Crystal & Space group & System & Theory & Remark & Result \\
\hline
rhombohedral Sr3Bi2Se4Te2 & R-3m & in the Sr3Bi2S4Te2 lattice & r²SCAN+D3(BJ) & - & lowest optical phonon frequency at Γ (imaginary shown as negative) 27.98 cm⁻¹ \\
monoclinic Ag2CdGeSe3Te & Cm & (010)-plane biaxial strain: -0.8% & vdW-DF2 & without LO-TO splitting & highest phonon wavenumber at q = 0 (without LO–TO splitting) 216 cm⁻¹ \\